First-principles data

Task: estimate the r²SCAN result for ZrCoNiSn (space group F-43m).
Answer: density of states within about 0.2 eV of the Fermi energy 0.938 states/eV per atom and average v$_{F}$ 2.397 10⁵ m/s

Q: What does HSEsol+SOC give for the (001) surface of WPt3 (space group Pmmn) (9.7 Å film)?
A: The electron work function is 5.4 eV.

Task: estimate the optB86b-vdW result for neutral As on the P site in La$_{2}$Pd$_{2}$PAsO$_{2}$ (space group P4mm, no. 99) (32-atom supercell, elemental reference states) (remark: doubtful: it includes the strain energy of another functional's geometry).
Answer: E$_{f}$ 0.1 eV

Task: estimate the HSE result for a Nb-for-Cr substitution in silver dichromate (Ag$_{2}$Cr$_{2}$O$_{7}$) (space group C2/m, no. 12) (1 of 6 replaced) (remark: doubtful: the cells may be in different spin or electronic states, so their differences needn't come from the stated change).
Answer: calculated width of the largest electronic gap close to E$_{F}$ 1.673 eV and calculated HOMO-LUMO gap 0.000 eV

Q: What does SevenNet-l3i5 (machine-learned potential) give for an O-for-F substitution in Rb$_{2}$ScAgF$_{6}$ (space group I4/mmm, no. 139) (1 of 18 replaced)?
A: The energy of substitution is 3.3 eV.

Task: estimate the vdW-DF-C09 result for the (100) surface of V3Ru5 (space group Pbam) (5.2 Å film) (remark: doubtful: it includes the strain energy of another functional's geometry).
Answer: surface energy σ 3.6 J m⁻²

Task: estimate the r²SCAN result for a neutral native Sn interstitial in Pb$_{4}$SnSTe$_{4}$ (space group C2/m, no. 12) (periodic cell with 30 atoms).
Answer: greatest distance moved by any host atom 0.863 angstrom

Task: estimate the SCAN+rVV10 result for As$_{14}$Be$_{2}$Te$_{19}$ (space group P1, no. 1) (short dopant–dopant distance) (remark: doubtful: it includes the strain energy of another functional's geometry).
Answer: pair association energy (negative favors association) -1.977 eV

Task: estimate the r2SCAN-L result for Ti$_{5}$Al$_{11}$ (space group Pmm2, no. 25).
Answer: density of states within about 0.4 eV of the Fermi energy 0.674 states/eV per atom

Task: estimate the r2SCAN+D3(BJ)-ATM result for a S-for-Br substitution (3-fold site) in Li$_{2}$CaBr$_{4}$ (space group C2/m, no. 12) (1 of 20 replaced).
Answer: cell spin magnetic moment 1 μB and max. atomic spin moment m$_{s}$ 0.641 μB

Q: What does HSE give for Pb$_{4}$SnTe$_{5}$ (100) (space group Immm, no. 71) (9.1 Å thick film)?
A: The ionization potential (IP) is 4.8 eV.

Q: What does r²SCAN give for vacancy-ordered double perovskite potassium hexachlorotitanate (111) (11.2 Å thick film)?
A: The E$_{vac}$ − E$_{CBM}$ is 4.6 eV.

Q: What does rVV10 give for the neutral Cd vacancy in Mg$_{2}$CdSn$_{3}$O$_{6}$ (space group Cm, no. 8) (48-atom supercell, elemental reference states)?
A: The E$_{f}$ is 3.9 eV.

Task: estimate the mBEEF result for Sn substituting for In (site 2 of 2) in In2GaAl3As6 (space group P3m1) (1 in 8).
Answer: calculated HOMO-LUMO gap 0.000 eV

Q: What does HSE give for CaAuBiSe3 (space group P21/m)?
A: The calculated band gap is 0.7 eV.

Task: estimate the GGA-PBEsol result for the (100) surface of SrPdCuGe2 (space group I-4m2) (8.6 Å film).
Answer: density of states within about 0.2 eV of the Fermi energy 0.592 states/eV per atom

Q: What does GGA-PBEsol give for Au$_{3}$Ag$_{2}$In$_{2}$ (001) (space group C2/m, no. 12) (13.2 Å thick film)?
A: The density of states within about 0.2 eV of the Fermi energy is 0.307 states/eV per atom.

Q: What does vdW-DF2 give for Zr3Zn4Se (space group I4/mcm)?
A: The density of states within about 0.4 eV of the Fermi energy is 0.509 states/eV per atom.

Q: What does BEEF-vdW give for an In-for-Sn substitution in NiAs-type SnCu (with 6.25% indium)?
A: The density of states within about 0.4 eV of the Fermi energy is 0.335 states/eV per atom.

Q: What does OFR2 give for a Cd-for-Zn substitution in ZnIn$_{2}$SiO$_{6}$ (space group R$\bar{3}$, no. 148) (1 of 4 replaced) (remark: doubtful: it includes the strain energy of another functional's geometry)?
A: The energy of substitution is 1.0 eV.

Q: What does LDA give for HgAl$_{2}$SnO$_{6}$ (space group R$\bar{3}$, no. 148) (remark: doubtful)?
A: The m$_{h}$* (harmonic average over directions) is 2.463 m_0.

Q: What does optB88-vdW give for OsRuRh$_{8}$ (space group P2/m, no. 10) (remark: doubtful: it includes the strain energy of another functional's geometry)?
A: The formation energy from the elements is 0.0 eV atom⁻¹.

Q: What does r²SCAN give for the (100) surface of Au4GaSnSb2 (space group I4/mmm) (11.2 Å film)?
A: The electron work function is 4.6 eV.

Q: What does GGA-PBEsol give for a film with its surfaces parallel to the (100) planes of La$_{5}$Ir$_{2}$Zn$_{5}$ (ca. 12 Å thick, in the ordered crystal's own setting, outermost La sites occupied by Nd) (remark: doubtful: the cells may differ in a second way, such as a distortion that only some of them made, so their differences needn't come from the stated change)?
A: The substituent–host NN distance in the slab is 2.847 angstrom.